First-principles data

formula  space group  system  functional  remark  energy of substitution [eV]
orthorhombic MgO2Sn  Pmm2  substitutional Ge on the Sn site (GeSn) (site 1 of 2), on 1 of 6 sublattice sites  rVV10  doubtful: this method may have relaxed the cell to another structure than the given one  0.47
M'-O4TaY  -  substitutional Sn on the Ta site (SnTa), on 1 of 4 sublattice sites  hybrid DFT (HSE06)  doubtful: it includes the strain energy of another functional's geometry  7.75
tetragonal Co2Si2Zr  I4/mmm  substitutional Mg on the Co site (MgCo), on 1 of 10 sublattice sites  hybrid DFT (HSE06)  -  2.34
CsCl-type RhIn  Pm-3m  Mg substituting for In, 1 in 16  PET-OMAD-S (machine-learned potential)  -  -0.64
YAu2Si2  I4/mmm  Sn substituting for Si, 1 in 10  hybrid DFT (HSE06)  doubtful: it includes the strain energy of another functional's geometry  0.59
PdAl5  I4/mcm  Zn substituting for Pd, 1 in 8  PET-OMat-S (machine-learned potential)  -  2.64
triclinic ordered WSe1.5Te0.5  P1  substitutional S on the Se site (SSe) (site 5 of 6), on 1 of 12 sublattice sites  optB88-vdW  doubtful: it includes the strain energy of another functional's geometry  -0.70
tetragonal Au2BiCu2Sn  I4mm  substitutional Ag on the Au site (AgAu) (next to 1 Au, 4 Bi, 4 Cu and 1 Sn), on 1 of 10 sublattice sites  DFT-PBEsol  -  0.34
Zr2N2Te  P63/mmc  As substituting for Te, 1 in 6  r²SCAN+rVV10  -  0.63
tetragonal InMnTi2  P4/mmm  substitutional Zn on the In site (ZnIn), on 1 of 8 sublattice sites  DFT (r2SCAN)  -  -0.10
orthorhombic CuKS  Pnma  substitutional I on the S site (IS), on 1 of 8 sublattice sites  DFT (r2SCAN)  -  1.94
hexagonal B2Rh3Y  P6/mmm  substitutional Cl on the B site (ClB), on 1 of 12 sublattice sites  DFT (r2SCAN)  -  1.71
monoclinic O4Sn3  P21/c  substitutional Co on the Sn site (CoSn) (6-fold site), on 1 of 12 sublattice sites  r²SCAN+rVV10  -  3.32
Zn2SeTe  P3m1  Sb substituting for Te (site 3 of 4), 1 in 12  DFT (r2SCAN)  -  1.53
CuO  P42/mmc  Bi substituting for Cu, 1 in 16  PET-OMat-S (machine-learned potential)  -  0.23
Sc5C  R-3m  O substituting for C, 1 in 4  DFT-PBEsol  -  -5.30
BeAg2GeSe4  I-4  P substituting for Se, 1 in 16  DFT (r2SCAN)  doubtful: a missing or small moment may come from starting with too little spin, or none  1.41
cubic Hf3N4  -  substitutional Sb on the Hf site (SbHf), on 1 of 12 sublattice sites  DFT-PBEsol  -  7.11
trigonal ordered Ga0.5Al1.5NP  P3m1  substitutional In on the Ga site (InGa), on 1 of 4 sublattice sites  r²SCAN+D3(BJ)  -  0.42
monoclinic Si2Zr  C2/c  substitutional Zn on the Si site (ZnSi) (next to 2 Si and 6 Zr), on 1 of 20 sublattice sites  DFT-PBEsol  -  0.41
rhombohedral Al5Mo  R-3c  substitutional Zn on the Mo site (ZnMo), on 1 of 8 sublattice sites  hybrid DFT (HSE06)  -  3.19
cubic O2Zn  -  substitutional Cd on the Zn site (CdZn), on 1 of 16 sublattice sites  DFT (LDA)  doubtful: it includes the strain energy of another functional's geometry  1.28
trigonal Bi2CuZr6  P31m  substitutional Sb on the Bi site (SbBi), on 1 of 6 sublattice sites  BEEF-vdW  doubtful: it includes the strain energy of another functional's geometry  -0.98
hexagonal Ca5Ir3O12  P-62m  substitutional Ga on the Ca site (GaCa) (6-fold site), on 1 of 10 sublattice sites  BLYP  doubtful: it includes the strain energy of another functional's geometry  4.76
4Hb-S2Ta  -  substitutional Nb on the Ta site (NbTa) (site 1 of 2), on 1 of 12 sublattice sites  SevenNet-l3i5 (machine-learned potential)  doubtful: it includes the strain energy of another functional's geometry  0.14
tetragonal ordered In0.75Ga0.25P  P-4m2  substitutional Ge on the Ga site (GeGa), on 1 of 4 sublattice sites  MACE-MPA-0+D3(BJ) (machine-learned potential)  -  1.24
triclinic AsCa2Rh2  P-1  substitutional P on the As site (PAs), on 1 of 6 sublattice sites  hybrid DFT (HSE06)  doubtful: it includes the strain energy of another functional's geometry  -0.40
cubic CoV3  Pm-3n  substitutional Cr on the vanadium site (Cr_V), on 1 of 24 sublattice sites  SevenNet-0 (machine-learned potential)  -  -0.05
tetragonal Cu2InMnSe4  I-42m  substitutional Co on the Mn site (CoMn), on 1 of 4 sublattice sites  DFT (r2SCAN)  -  1.22
CsBeCl3  C2/m  I substituting for Cl (3-fold site), 1 in 18  hybrid DFT (HSE06)  -  1.25
CdPSSe2  -  substitutional Sb on the Se site (SbSe) in a sheet, on 1 of 12 sublattice sites  hybrid DFT (HSE06)  doubtful  1.95
monoclinic Cs2Ge3Te5  C2/m  substitutional Sr on the Cs site (SrCs), on 1 of 6 sublattice sites  hybrid DFT (HSE06)  -  -0.81